Calculated properties

Q: What does r2SCAN meta-GGA give for a Zn atom (bonded to 4 O; to 5 O without the defect; 2.27 Å from the defect) at an O vacancy holding two H (charge +2; as one H on metal and a hydroxyl; the missing O was bonded to 1 In, 1 Ga and 2 Zn; nearest metals Ga at 1.8 Å, Zn at 2.1 Å, In at 2.3 Å, Zn at 2.5 Å and Zn at 3.3 Å) in amorphous InGaZnO4 (cooled at 270 K/ps) (remark: such values missed their lab check; a learned potential made the glass)?
A: The quadrupole coupling C_Q of ⁶⁷Zn is -23.9 MHz and the field-gradient asymmetry η is 0.52.